An O atom (bonded to 1 In and 2 Ga; 2.36 Å from the defect) at an O vacancy holding one H (charge +1; as H on metal; the missing O was bonded to 2 In and 2 Ga; nearest metals Ga at 1.6 Å, In at 2.2 Å, In at 2.3 Å, Ga at 2.6 Å and Ga at 3.6 Å) in amorphous In-Ga oxide (In:Ga = 1:1) was studied in LAK on r²SCAN geometries (remark: such values missed their lab check; a learned potential made the glass), where its quadrupole coupling C_Q of ¹⁷O equals 5.11 MHz.

Within r²SCAN on r²SCAN+rVV10 geometries, a Cl atom (in Cl2MoO; bonded to Mo, and to Rh of the surface) of reacted MoOCl4 (split into Cl2MoO (on Rh) and 2 × Cl (on Rh)) on adsorbate-free Rh(111) (at a coverage of 1.01/nm²) (remark: other products may be lower) is found to have a Bader charge of Cl (ground state) of -0.46 e, a Bader charge of Cl (with the core hole, counting its charge) of -0.01 e and an adsorbate's gain of Bader electrons with the core hole (which overstates the charge transfer) of 0.74.

a Ge vacancy near the interface of pseudomorphic Si0.5Ge0.5 on Si(001) (7.7 Å into the Si0.5Ge0.5 from interface 1, at a site bonded to 3 Ge + 1 Si) was studied in HSE06 (remark: one site in one model; the defect moves or rebonds away from this site), where its net spin moment (charge state -2) equals 0.00 μB and its shortest distance across the vacancy, Si-Ge (charge state -2) equals 2.44 Å.

A Ga atom (neighbours O at 1.84, 1.85 and 1.85 Å; H at 1.61 Å; nearest metal Ga at 3.08 Å; 1.61 Å from the defect) at an O vacancy holding two H (charge 0; as two H on metals; the missing O was bonded to 1 In and 2 Ga; nearest metals Ga at 1.8 Å, In at 2.2 Å, Ga at 2.4 Å, Ga at 3.4 Å and Ga at 3.8 Å) in amorphous multicomponent oxide with In, Ga and Zn cations in a mole ratio of 2:3:1 was studied in HSE06 on r²SCAN geometries (remark: such values missed their lab check; a learned potential made the glass), where its quadrupole coupling C_Q of ⁷¹Ga equals 7.1 MHz and its field-gradient asymmetry η equals 0.45.

Within r²SCAN with a full core hole, an O atom (neighbours Ga at 1.86 Å (which has 4 O), Zn at 2.02 Å (3 O), Zn at 2.03 Å (5 O), Zn at 2.15 Å (4 O); 2.67 Å from the defect) at an O vacancy (charge 0; the missing O was bonded to 1 Ga and 3 Zn; nearest metals Zn at 1.5 Å, Ga at 1.7 Å, Zn at 2.2 Å, Zn at 2.2 Å and Zn at 3.3 Å) in amorphous gallium-zinc oxide (1:2 Ga:Zn) (broadened by 1 eV, energy scale aligned to the experimental peak of ZnO) (remark: not checked against measurements; a learned potential made the glass) is found to have a peak cross-section of the O K-edge absorption (1st of 3 peaks) of 0.97 Mb, a peak cross-section of the O K-edge absorption (2nd of 3 peaks) of 1.03 Mb and a peak cross-section of the O K-edge absorption (3rd of 3 peaks) of 0.85 Mb.

Within r²SCAN-D4//ωB97X-D3(BJ), Cl atom loss from gaseous MoO<sub>2</sub>Cl<sub>2</sub>(thf) upon electron attachment to leave MoO<sub>2</sub>Cl(thf)⁻ as weakly associated fragments (thf: tetrahydrofuran) (remark: not checked against measurements; a ground state's spin is unsure) is found to have a thermochemical threshold energy at 0 K of 2.25 eV.

Within DD-PBE0 on HSE06 geometries, the Mg<sub>B</sub> defect in h-BN (P6<sub>3</sub>/mmc) (at the measured lattice, charge 0, spin 1/2, about C1 symmetry, nucleus: Mg with 4 N at 1.90 to 2.17 Å, part of the defect, 1.99 Å from the atom with the most spin) is found to have a quadrupole coupling eQVzz/h of ²⁵Mg of 11.3 MHz and a net spin on the atom (in its Voronoi cell) of 0.002 electrons.

Within harmonic transition-state theory on RPBE//rev-vdW-DF2, the Mo<sub>3</sub>Si(110) surface reaction MoF<sub>5</sub>* → MoF<sub>4</sub>* + F* (Si-terminated slab, 17.7 at./nm² of preadsorbed Si) (A = 1.35 nm²) (remark: the barrier may be too high, as the path starts above the reactants' lowest state; the surface itself rearranges; the search may have missed a lower arrangement of the layer; the barrier may be too low, as DFT didn't follow the whole path) is found to have a log10 of the reaction probability per collision from the gas (300 °C) of -2.9.

a polar tetragonal (P4mm) PbZr<sub>0.5</sub>Ti<sub>0.5</sub>O<sub>3</sub>(001) slab between the (001) faces of two short-circuited gold electrodes (16 cation planes thick, ending in (Zr,Ti)O2 below and PbO above, ordered alloy, fcc Au strained to fit the film, abrupt single-domain model, polarized toward the top interface, at the interface that the polarization points away from) was studied in r²SCAN+rVV10 (remark: not checked against measurements), where its areal density of contacts from the film's O to the electrode's Au equals 12.6 per nm², its shortest length of contacts from the film's O to the electrode's Au equals 2.23 Å, its mean length of contacts from the film's O to the electrode's Au equals 2.24 Å, its areal density of contacts from the film's Zr to the electrode's Au equals 12.6 per nm², its shortest length of contacts from the film's Zr to the electrode's Au equals 3.16 Å and its mean length of contacts from the film's Zr to the electrode's Au equals 3.19 Å.

Within r2SCAN, O interstitial near the amorphous HfO<sub>2</sub>/amorphous InGaZn<sub>4</sub>O<sub>7</sub> interface (on the a-InGaZn<sub>4</sub>O<sub>7</sub> side, 1.0 Å from interface 2, bonds: 2 O at charge +2, 2 Hf and 1 Zn at charge -2, Fermi level at the valence band maximum of a-InGaZn<sub>4</sub>O<sub>7</sub>, chemical potential from O<sub>2</sub> molecules) (remark: one site in one model; includes a wider rearrangement of the stack; not converged with the cell's size; its depth differs with its charge; not checked against measurements) is found to have a formation energy (charge -2) of 2.78 eV.

Within HSE06, O-deficient site (V_O) with added N close to the a-ZrO<sub>2</sub>/a-Al<sub>2</sub>O<sub>3</sub> interface (0.1 angstroms inside the Al<sub>2</sub>O<sub>3</sub> (amorphous) from interface 1) (remark: one site in one model; the defect moves or rebonds away from this site; an unsure charge correction; its depth differs with its charge; this method missed its lab check) is found to have a transition level above valence band of amorphous ZrO2 (+5/+1) of 1.90 eV.

Within DD-PBE0 on HSE06 geometries, Pt on Ga's site in zinc-blende GaAs (F-43m) (charge 0, spin 3/2, about Td symmetry, nucleus: Ga with 4 As at 2.45 to 2.46 Å, 8.01 Å from the atom with the most spin, mean of 12 alike) (remark: the ground state is unsure; the isotropic part lacks core polarization) is found to have an isotropic ⁶⁹Ga hyperfine coupling a of 6.18 MHz and an axial ⁶⁹Ga hyperfine coupling b (A∥ = a + 2b) of 0.63 MHz.

Within r²SCAN-D4//ωB97X-D3(BJ), the gas-phase dissociative ionization e⁻ + BMe2(dmp) → BMe(dmp)⁺ + CH3 + 2 e⁻ (dmp: 3-dimethylaminopropyl) (remark: not checked against measurements) is found to have a thermochemical threshold energy at 0 K of 7.91 eV.

Ti<sub>Al</sub>-Zr<sub>Al</sub> in wurtzite AlN (P6<sub>3</sub>mc) (charge 0, spin 1, about Cs symmetry, nucleus: Zr with 5 N at 2.03 to 2.70 Å, part of the defect, 2.81 Å from the atom with the most spin) was studied in HSE06 (remark: hardly checked against measurements for such a metal; the ground state is unsure; the orbital term is left out, and may be large; the isotropic part lacks core polarization), where its axial ⁹¹Zr hyperfine coupling b (A∥ = a + 2b) equals -4.84 MHz.

A Zn atom (bonded to 5 O at 1.91 to 2.39 Å) in amorphous In-Ga-Zn oxide (In:Ga:Zn = 2:1:3) (defect-free, quenched sample 7) was studied in LAK on r²SCAN geometries (remark: such values missed their lab check; a learned potential made the glass), where its quadrupole coupling C_Q of ⁶⁷Zn equals -19.8 MHz.

The Ar<sub>i</sub> defect in Ni<sub>3</sub>Si (Pm-3m) (preferred site: substitutional Ar_Si with a Si_Ni antisite and an off-lattice Ni, nearest neighbours of Ar: 11 Ni, 1 Si) was studied in r2SCAN, where its Bader charge of Ar equals -0.19 e and its Bader volume of Ar equals 12.9 Å³.

the gas-phase dissociation PdCpH⁺ (rearranged) → PdCp + H⁺ was studied in ωB97M-V//ωB97X-D3(BJ) (remark: not checked against measurements; unsure, as CCSD(T) disagrees; a structure keeps a stray imaginary mode), where its dissociation energy at 0 K equals 9.46 eV.

Within r²SCAN+rVV10//rev-vdW-DF2, the reaction Ru(cod)(CO)3* → Ru(CO)3* + cod* on Ru(0001) precovered with 10.1 H per nm² (1.59 nm² cell, cod: 1,5-cyclooctadiene) (remark: the same calculation in rev-vdW-DF2 missed its lab check on clean surfaces' barriers; the search may have missed a lower arrangement of the layer; only an estimate, as no saddle converged) is found to have an energy of the transition state relative to the gas-phase reactant of -1.40 eV and an energy of the transition state less that on the clean surface, both relative to the gas of 1.17 eV.

Within r2SCAN, the substitutional Ag-P pair (both on Cu sites) in Cu (Fm-3m) (supercell with 108 lattice sites) is found to have a Ag-P distance (in the most stable configuration found) of 3.61 Å.

The Au<sub>Ta</sub> defect in ferroelectric LiTaO<sub>3</sub> (R3c) (chemical potentials referenced to the elemental phases) was studied in HSE06 (remark: a hybrid suits this metal reservoir poorly; not checked against measurements), where its formation energy with Fermi level at valence band top (charge 0) equals 12.82 eV, its formation energy with Fermi level at valence band top (charge -1) equals 15.47 eV, its formation energy with Fermi level at valence band top (charge -2) equals 18.13 eV, its formation energy with Fermi level at valence band top (charge -3) equals 21.64 eV and its formation energy with Fermi level at valence band top (charge -4) equals 25.18 eV.

The band of the Ga-O stretch of OH bonded to Ga (mixed with the Al-C stretch of CH3 bonded to Al; the higher in wavenumber of 2 such; 2 modes per cell) at the reacting site after the step O-H* + O-AlMe2* → (O)2AlMe* + CH4 (earlier: AlMe3 monomer binds at O-H and loses Me as CH4) on a-InGaZnO<sub>4</sub> surface at a coverage of 6.9 OH/nm² (simulation cell of 1.2 nm²) was studied in rev-vdW-DF2 (remark: such values missed their lab check in r2SCAN+rVV10; one small patch, and a learned potential made the glass; the product may have lower forms), where its harmonic wavenumber (intensity-weighted mean) equals 659 cm-1.

The ligand transfer F* + HCOOH → HCOO* + HF, which hands HCOO to a top Sc atom (originally bonded to 5 F) on ScF<sub>3</sub>(100) slab at its fivefold-coordinated site (cell area 1.62 nm²) was studied in rev-vdW-DF2//r²SCAN+rVV10 (remark: r2SCAN+rVV10 missed its lab check on barriers; a lower path may exist), where its activation barrier (from the adsorbed state) equals 1.70 eV, its transition-state energy (relative to the separated reactants) equals 0.11 eV and its reverse barrier (from the adsorbed products) equals 1.35 eV.

Within r²SCAN with HSE06 band edges, the B<sub>i</sub> defect in ordered Mg<sub>0.125</sub>Zn<sub>0.875</sub>Se (F-43m) (alloy with ordered site occupancies) (remark: a lower state may be missing) is found to have a lowest stable charge of -1 e.

Se on O's site in rutile SnO2 (P42/mnm) (neutral, Se relaxed off the site, averaged over directions) was studied in PBEsol (partly with r²SCAN force constants) + T-matrix and Boltzmann transport (remark: the same calculation in r2SCAN missed its lab check), where its lattice thermal conductivity at 300 K (1e17 defects/cm³) equals 38.3 W/(m K), its lattice thermal conductivity at 300 K (1e18 defects/cm³) equals 38.1 W/(m K), its lattice thermal conductivity at 300 K (1e19 defects/cm³) equals 36.2 W/(m K), its lattice thermal conductivity at 300 K (1e20 defects/cm³) equals 26.1 W/(m K) and its lattice thermal conductivity at 300 K (1e21 defects/cm³) equals 11.9 W/(m K).

Within PBEsol on r²SCAN geometries, the W<sub>Si</sub> defect in Ni<sub>2</sub>Si (Pnma) (chemical-potential range limited by precipitation of the pure elements or by vacancies forming spontaneously, without other compounds as competing phases) (remark: not checked against measurements) is found to have a solution energy (Ni-rich, W from bulk W) of 1.12 eV and a solution energy (Si-rich, W from bulk W) of 3.00 eV.

Within LAK on r²SCAN geometries, an In atom (bonded to 6 O; 3.61 Å from the defect) at an O vacancy holding one H (charge +1; as H on metal; the missing O was bonded to 2 In and 2 Zn; nearest metals Zn at 1.9 Å, In at 2.1 Å, Zn at 2.6 Å, In at 3.0 Å and In at 3.6 Å) in amorphous indium-zinc oxide (1:1 In:Zn) (remark: such values missed their lab check, which had only other elements; a learned potential made the glass) is found to have a quadrupole coupling C_Q of ¹¹⁵In of 136 MHz.

A Zn atom (bonded to 5 O; 3.78 Å from the defect) at an O vacancy holding two H (charge +2; as one H on metal and a hydroxyl; the missing O was bonded to 2 Ga and 1 Zn; nearest metals Ga at 1.8 Å, Zn at 2.2 Å, Ga at 2.9 Å, Zn at 3.1 Å and Ga at 3.2 Å) in amorphous gallium-zinc oxide (1:1 Ga:Zn) was studied in r2SCAN (remark: such values missed their lab check; a learned potential made the glass), where its quadrupole coupling C_Q of ⁶⁷Zn equals 18.6 MHz and its field-gradient asymmetry η equals 0.58.

A Sn atom (bonded to 4 N) of intact adsorbed Sn(NMe2)4 on Si(100)-(2×1):F with F–Si–Si–F dimers (at a coverage of 0.85/nm²) was studied in r²SCAN ΔSCF on r²SCAN+rVV10 geometries (remark: not checked against measurements; at best metastable, as a reacted form is lower; less sure, as electrons probably drifted into a level that the hole pulls down), where its core-level Sn 3d5/2 binding-energy shift (relative to Sn bonded to 4 N in gaseous Sn(NMe2)4) equals 1.36 eV and its final-state (screening) part of the Sn 3d5/2 shift (relative to Sn bonded to 4 N in gaseous Sn(NMe2)4) equals -1.15 eV.

Within r2SCAN, an O atom (bonded to 1 Ga and 2 Zn; to 2 Ga and 2 Zn without the defect; 2.48 Å from the defect) at an O vacancy holding one H (charge +1; as H on metal; the missing O was bonded to 2 Ga and 1 Zn; nearest metals Ga at 1.8 Å, Ga at 2.2 Å, Zn at 2.4 Å, Ga at 2.9 Å and Ga at 3.1 Å) in amorphous gallium-zinc oxide (5:1 Ga:Zn) (remark: not checked against measurements; a learned potential made the glass; without the cell's charged background, about 0.2 eV higher per unit of positive charge; with the core hole its sign may differ) is found to have an initial-state O 1s binding-energy shift (relative to its element's mean in the defect-free film) of -0.46 eV and an initial-state O 1s binding-energy shift (relative to the same atom without the defect) of 0.14 eV.

gaseous ZnMe(OtBu) (name: (tert-butoxo)(methyl)zinc) was studied in binary-encounter-Bethe (BEB) theory on G0W0 levels//ωB97X-D3(BJ) (remark: not checked against measurements), where its total electron-impact ionization cross section at 70 eV equals 19.3 Å², its total electron-impact ionization cross section at 100 eV equals 19.1 Å², its total electron-impact ionization cross section at 200 eV equals 15.9 Å², its total electron-impact ionization cross section at 500 eV equals 9.81 Å² and its total electron-impact ionization cross section at 1000 eV equals 6.12 Å².

Within HSE06-D3(BJ)//r²SCAN+rVV10, the reaction O-SiCl3* + H2O + pyridine → O-SiCl2(OH)* + pyridine·HCl (co-reactant's ligand exchange; following O-H* + SiCl4 → O-SiCl3* + HCl; the grafted Si is bonded to one O of the surface) on OH-terminated α-cristobalite SiO<sub>2</sub>(101) with 4.9 OH nm⁻² as single silanols (simulation cell of area 1.63 nm²) (remark: the saddle covers only a later part of the step) is found to have a calculated gap of the thin slab with its surface states (at the transition state) of 4.52 eV.

The Fe<sub>i</sub> defect in cubic diamond (C) (defects of charge +2 at 1 × 10²⁰ cm⁻³, no scattering by free electrons or holes) was studied in r²SCAN + T-matrix and Boltzmann transport (remark: this method missed its lab check on dopants that give free carriers), where its mean phonon-defect scattering rate (4 THz) equals 13 ns⁻¹, its mean phonon-defect scattering rate (6 THz) equals 780 ns⁻¹, its mean phonon-defect scattering rate (8 THz) equals 200 ns⁻¹, its mean phonon-defect scattering rate (12 THz) equals 350 ns⁻¹, its mean phonon-defect scattering rate (16 THz) equals 220 ns⁻¹ and its mean phonon-defect scattering rate (24 THz) equals 190 ns⁻¹.